First-principles data

With RPBE//rev-vdW-DF2, we obtain for the reaction AlCpCl* → Al(Cp)* + Cl* on Al/Sc-terminated Al3Sc(111) (remark: the top lies below the separated reactants or products) an activation barrier relative to the adsorbed reactant of -0.06 eV.
With harmonic transition-state theory on RPBE//rev-vdW-DF2, we obtain for CCHCHCHCCHCHC(ads) → CHCHCHC(ads) + CCHCHC(ads) on N-covered Rh(111), initial N coverage 4.0 atoms nm⁻² (A = 1.01 nm²) (remark: the layer rearranges into a higher form than its reference, and a lower one may exist) a base-10 logarithm of the forward reaction rate constant in s⁻¹ at 200 °C of -0.1, a base-10 logarithm of the forward reaction rate constant in s⁻¹ at 300 °C of 2.3, a base-10 logarithm of the forward reaction rate constant in s⁻¹ at 400 °C of 4.0 and a log10 of the reverse rate constant in s⁻¹ at 300 °C, per site at unit coverages of 3.4.
With ωB97M-V/SMD//B3LYP-D4, we obtain for attack by H₃PO₄(aq) on the SiON model cluster Si(OSiH₃)₂(NH₂)-NHSiH₃ with rupture of the Si–N bond (microsolvated by 3 extra waters, 1 mol/L etchant, associative route) (remark: this method missed its lab check; probably overstates the barrier, as another protonated group would leave first; ωB97M-V's Si-N barriers are far below those from measured etch rates) an overall free-energy barrier ΔG‡ (25 °C, largest climb from the reactants or any earlier minimum) of 23.8 kJ mol⁻¹ and a log10 of the per-bond transition state theory rate in s⁻¹ at 25 °C in 1 M etchant of 8.6.
Calculations on Si_Ni in NiSi(010) (Ni/Si termination, site depth 1.6 Å) (indexed with b < a < c) with rev-vdW-DF2 (remark: metastable, as a structure with a displaced host atom lies lower) yield a h_Si above the clean-surface top atomic plane of -1.21 Å, a Si displacement from the ideal lattice site of 0.45 Å, a distance from the Si atom to its nearest Si neighbor of 2.39 Å, a shortest Si–Ni distance of 2.40 Å, an AIM atomic charge q_Si of 0.08 e and a max. host atom displacement of 0.54 Å.
Calculations on layered-hexagonal AlN with zero layer buckling imposed (coherent with the wurtzite (0001) plane under +1% biaxial strain) with r2SCAN+rVV10 yield an average QTAIM atomic charge of Al of 2.53 e and an average QTAIM atomic charge of N of -2.53 e.
Calculations on SiMeCl3 adsorbed on Ru(0001), with a quarter layer of O in hcp hollows (2×2) (undissociated, 0.99 molecules/nm²) with r2SCAN+rVV10 (remark: at best metastable, as a reacted form is lower in r2SCAN+rVV10) yield a length of the shortest adsorbate-to-surface Cl-Ru bond of 2.60 Å, a largest Si-Cl bond length change upon adsorption of 0.059 Å, a largest Si-C bond length change upon adsorption of -0.006 Å and a largest C-H bond length change upon adsorption of 0.001 Å.
With r2SCAN+rVV10, we obtain for the reaction O-H* + Ru(tmm)(CO)3 → O-Ru(CO)3(tmm·H)* (Ru(tmm)(CO)3 = tricarbonyl(trimethylenemethane)ruthenium) at a full inhibitor layer of aniline (bound by aniline + OH* → C6H6N* + H2O; 4.2 per nm²), less one molecule per cell, on amorphous HfO₂ with 6.7 OH/nm² (supercell area of 1.19 nm²) (remark: one patch of a glass that a learned potential made) a partial charge of the reacting O atom at the transition state from Bader analysis of -1.29 e, a partial charge of the reacting H atom at the transition state from Bader analysis of 0.47 e, a partial charge of the reacting Ru atom at the transition state from Bader analysis of 0.99 e and a partial charge of the reacting C atom at the transition state from Bader analysis of -0.23 e.
With r2SCAN, we obtain for an O atom (bonded to 3 In and 1 Zn; 3.10 Å from the defect) at an O vacancy holding two H (charge 0; as two H on metals; the missing O was bonded to 2 In and 2 Zn; nearest metals Zn at 2.0 Å, In at 2.1 Å, In at 2.2 Å, Zn at 2.5 Å and Zn at 3.4 Å) in amorphous InGaZnO_x (In/Ga/Zn molar ratio 2/1/1) (remark: such values missed their lab check; a learned potential made the glass) a NQCC C_Q for ¹⁷O of 1.34 MHz and an electric field gradient asymmetry parameter of 0.28.
With RPBE//rev-vdW-DF2, we obtain for the reaction Co(tmeda)Cl2* + AlH2* → Co(tmeda)Cl* + AlH2Cl* on Al/Co-terminated CoAl(110) (tmeda: tetramethylethylenediamine) (remark: may include the slab's own magnetism; only an estimate, as no saddle converged; further bonds break past the saddle) a reaction barrier referenced to the separately adsorbed reactants of 0.74 eV.
With ωB97X-D3(BJ), we obtain for gaseous WCl5(OH2) (name: aquapentachlorotungsten) a largest ∠Cl–W–O of 178 degrees.
Calculations on monoclinic (P21/c) ZrO2 with La on 12.5% of the cation sites and Ta on 12.5% of the cation sites (stress-free, one quasi-random Zr24La4Ta4O64 cell) with HSE06 (remark: not checked against measurements) yield a mean electronic dielectric constant of 4.52.
With r2SCAN+rVV10, we obtain for the reaction Si-O + NH3 → Si-NH2 + H-O of one molecule with one Si-O bond in standard-density a-SiO₂ network prepared by the bond-switch technique (at the saddle point, for one site chosen for a low-lying TS (bond length 1.63 Å, attacked Si neighbors: 4 O, leaving O neighbors: 2 Si, Si–O–Si angle: 133°)) (remark: the glass is a bond-switching model) an imaginary frequency (rest of the glass fixed) of 221 1/cm, a distance between the attacked Si and the leaving O of 2.38 Å, a distance between the attacked Si and the N of the molecule of 1.82 Å, a distance d(N–H) between the molecule's N and the H being transferred of 1.12 Å and an O···H distance (leaving atom to transferred atom) of 1.42 Å.
Calculations on the gas-phase DEA reaction GaCl(NH₂) + e⁻ → Ga(NH₂) + Cl⁻ with r2SCAN-D4//ωB97X-D3(BJ) (remark: not checked against measurements) yield a thermochemical reaction threshold ΔE(0 K) of -0.93 eV.
With transition-state theory on rev-vdW-DF2//r2SCAN+rVV10, we obtain for the reaction [C6H6N]* + MoO2Cl2 → Cl* + [C6H6N]MoO2Cl at a full inhibitor layer of aniline (bound by aniline → C6H6N* + ½ H2; 4.5 per nm²) on clean TiN (100) facet (supercell area 1.78 nm², p_gas = 10 Pa) (remark: not checked against measurements; from a constrained structure, not a true saddle; in the adsorbed product the ligand only bridges to the surface; its electronic state is in doubt; the top may be a constrained point on the way into the layer; with estimated vibrations) a base-10 logarithm of the per-site net rate in s⁻¹ at 250 °C, assuming no competing reactions of -14.8, a base-10 logarithm of the per-site net rate in s⁻¹ at 400 °C, assuming no competing reactions of -11.6 and a base-10 logarithm of the per-site net rate in s⁻¹ at 550 °C, assuming no competing reactions of -9.5.
Calculations on Si₃H₈* dissociation to SiH₃SiH₂SiH₂* + H* over Si-precovered, Si-terminated tetragonal MoSi₂(112) (16.9 adatoms/nm²) (A = 1.24 nm²) with RPBE//rev-vdW-DF2 (remark: the surface itself rearranges; the layer rearranges into a lower form than its reference; the layer has a lower arrangement that the search missed; counts from the reactant's rearranged layer; the reactant is unbound in this method, so this means little) yield an activation barrier relative to the adsorbed reactant of 0.65 eV.
Calculations on an In atom (with a share of the trapped electrons; neighbours O at 2.17 and 2.26 Å; nearest metal Zn at 3.33 Å; 3.12 Å from the defect) at interstitial H (charge -1; as a hydroxyl; nearest metals Ga at 2.5 Å, Zn at 2.7 Å, In at 2.8 Å, In at 3.1 Å and In at 3.1 Å) in amorphous InGaZnO4 of low density (4.75 g/cm³) with LAK ΔSCF on r2SCAN geometries (remark: not checked against measurements; a learned potential made the glass; metals trap two of the electrons, and in HSE06 such forms are almost never as stable as charge +1; includes a lasting rearrangement of the glass; without the cell's charged background, about 0.2 eV higher per unit of positive charge) yield a ΔE_B(In 3d) with respect to the pristine-film In average of -0.61 eV.
Calculations on amorphous indium gallium zinc oxide (In:Ga:Zn = 3:2:1 in atomic ratio) with interstitial chlorine (at a site where it rests at charge -1 as a chloride ion, with Cl bonded to In at 2.56 Å, Zn at 2.64 Å, In at 2.94 Å, Fermi level at the conduction band minimum, against ½Cl2) with r2SCAN (remark: a learned potential made the glass; not checked against measurements; one site in one model) yield an E_form, charge state -1 of -0.79 eV.
Calculations on Si DB with Si_2O backbonding near the Al₂O₃/Si(001) interface (0.6 Å into the Si from interface 1, the upper (001) face of Si against Al2O3, total charge 0, reaction: Si• + HCl → Si-Cl + H) with HSE06 (remark: one path at one site in one model; the released atom ends up bonded, not free; not checked against measurements) yield a ΔE_IS vs. DB⁰ + HCl(g) of 1.20 eV and an asymptotic reaction energy (separated reactants to separated products) of 1.08 eV.
With r2SCAN+rVV10, we obtain for the reaction N-H* + HfCp(NMe2)3 → N-Hf(C5H5)(NMe2)2* + HNMe2 (HfCp(NMe2)3 = (cyclopentadienyl)tris(dimethylamido)hafnium) at a full inhibitor layer of methanesulfonic acid (bound by MeSO3H + NH2* → CH3SO3* + NH3; 3.4 per nm²) on amorphous Si₃N₄ film surface with NH₂ and NH site densities of 4.3 and 4.3 nm⁻², respectively (supercell area of 1.16 nm²) (remark: not checked against measurements; a spectator ligand has slipped on or left its metal; from a constrained structure, not a true saddle; its edge-sharing tetrahedra may be unusually reactive; one patch of a glass that a learned potential made; the slab has a lower form) an E_TS relative to the separated reactants of 1.73 eV, an activation barrier from the adsorbed state of 2.53 eV and an increase in TS energy caused by the inhibitor, relative to the uninhibited surface, each at its best site of 2.21 eV.
With r2SCAN on HSE06 geometries, we obtain for the aluminum–vacancy complex (AlSi–VN) in sinoite (disilicon dinitride oxide) (charge +1, spin 1/2, about C1 symmetry, nucleus: Al with 1 O at 1.67 Å and 2 N at 1.78 Å, part of the defect, 3.67 Å from the atom with the most spin) (remark: this charge is never the stable one; not fully relaxed; the isotropic part lacks core polarization) an isotropic component of the aluminum-27 hyperfine interaction of -1.45 MHz and a ²⁷Al dipolar hyperfine coupling b (A_∥ = a_iso + 2b) of 0.34 MHz.
With HSE06, we obtain for a lithium substitutional on germanium (LiGe) in zinc-blende Ge₀.₅Si₀.₅ (μ_i = μ_i(pure element) for every species) (remark: not checked against measurements) a formation energy in the +1 charge state with the Fermi level at the valence band maximum of 3.41 eV, a formation energy in the 0 charge state with the Fermi level at the valence band maximum of 3.45 eV, a formation energy in the -2 charge state with the Fermi level at the valence band maximum of 4.43 eV and a formation energy in the -3 charge state with the Fermi level at the valence band maximum of 5.47 eV.
With HSE06 (relaxed in HSE06) + transition-state theory with r2SCAN prefactors, we obtain for V_O defect in amorphous In-Ga-Zn oxide, In/Ga/Zn = 3/1/1 (168-atom model no. 6) (remark: a learned potential made the glass; not checked against measurements) a log10 D_eff [cm²/s] (T = 300 °C, E_F = CBM, trapping at q = 0) of -14.9 and a log10 D_eff [cm²/s] (T = 400 °C, E_F = CBM, trapping at q = 0) of -12.6.
With LDA on r2SCAN+rVV10 geometries, we obtain for La in place of Hf paired with a vacancy of O at the 180° domain wall on (010) in polar orthorhombic (Pca21) Hf0.5Zr0.5O2 (with the tetragonal pattern reversed and the polar layers in register, which is locally Pbca, cations ordered in planes that alternate along c, charge +1, defect at (0, 0, 0) and (0.25, -0.25, -0.25) of the non-polar parent's cell, 3-fold O site, one defect per 53 Å² of wall, wall moving with oxygen crossing the cation plane) (remark: not checked against measurements) an E_b of the pristine domain wall (same wall area) of 0.766 eV.
Calculations on O-site vacancy in 1:2 In:Ga amorphous oxide (cation atomic ratio) (180-atom model no. 6) with DD-PBE0 + transition-state theory with r2SCAN prefactors (remark: a learned potential made the glass; not checked against measurements; corrected for the glass's own relaxation) yield a log10 D_eff [cm²/s] (T = 100 °C, E_F = CBM, trapping at q = 0) of -32.1, a log10 D_eff [cm²/s] (T = 200 °C, E_F = CBM, trapping at q = 0) of -25.4, a log10 D_eff [cm²/s] (T = 300 °C, E_F = CBM, trapping at q = 0) of -21.0 and a log10 D_eff [cm²/s] (T = 400 °C, E_F = CBM, trapping at q = 0) of -17.9.